First-principles data

When As₂GaIn₃N₂ in No. 8 is calculated with r2SCAN, the formation energy from the elements is -0.15 eV per atom.

We ran PBEsol on BaRhZn₂(11-20) in No. 160 (8.7-Å-thick slab) and found that its γ_surf is 0.87 J m⁻².

We ran HSE06 on the (001) surface of CaFeGe2O6 in C2/c (5.2 Å film) (remark: doubtful: this k-mesh is coarse for a metal) and found that its E_vac − E_VBM is 6.34 eV.

When the (010) surface of TiMn2Pt3 in Cmmm (11.8 Å film) is calculated with LDA (remark: not the ground state), the magnetic moment is 1.20 μ_B/atom.

We ran r2SCAN+SOC on neutral antisite gold on the aluminum sublattice (site 2 of 3) in AgAl₄Au₃La₂ in No. 115 (supercell size: 30 atoms, reference: pure elements) (remark: doubtful: it includes the strain energy of another functional's geometry) and found that its formation energy E_f is 0.89 eV.

We ran HSE06 on the (110) surface of HfNi2Te3 in C2/m (11.2 Å film) and found that its work function is 4.96 eV.

When Ag₃Sn(100) in No. 44 (4.7-Å-thick slab) is calculated with HSE06, the calculated E_g is 0.00 eV. When bulk Ag3Sn (Pmmn) is measured, the band gap is 0 eV (a metal, no gap).

We ran HSE06 on Hf₃Se(110) in No. 63 (10.1-Å-thick slab) (remark: doubtful: it includes the strain energy of another functional's geometry) and found that its γ_surf is 1.76 J m⁻².

We ran r2SCAN on a substitutional nickel impurity at the palladium site (next to 12 Pd) in FePd₇ in No. 69 (1 out of 28) and found that its D(E) averaged from about 0.4 eV below to about 0.4 eV above E_F is 0.858 states/eV per atom, its spin polarization near the Fermi level is -37.53 %, its M_tot per cell is 24.07 μB and its maximum local spin moment is 3.598 μB.

We ran r2SCAN on Al₂Se₂Te in No. 109 and found that its lattice parameter a is 7.323 Å and its lattice parameter c is 10.80 Å.

We ran MACE-MPA-0 (machine-learned potential) on Co₄Ir₈Mo₃Ta in No. 8 and found that its formation energy from the elements is -0.28 eV per atom.

When a neutral ruthenium monovacancy in ordered RuCl₂.₅I₀.₅ in No. 38 (supercell size: 32 atoms, reference: pure elements) is calculated with BEEF-vdW (remark: doubtful: it includes the strain energy of another functional's geometry), the formation energy E_f is 1.45 eV.

We ran LDA on Ag₃As₂Ca₃P in No. 189 and found that its bulk modulus is 80 GPa.

We ran BLYP on AuCu₅Sn₆(11-20) in No. 162 (3.6-Å-thick slab) (remark: doubtful) and found that its D(E) averaged from about 0.2 eV below to about 0.2 eV above E_F is 0.463 states/eV per atom.

We ran r2SCAN on neutral antisite scandium on the platinum sublattice (site 1 of 2) in MgPt₄ScSi₂ in No. 38 (supercell size: 24 atoms, reference: pure elements) and found that its formation energy E_f is 1.06 eV.

When Ru₅Si₄Ti in No. 123 is calculated with HISS, the calculated E_g is 0.00 eV.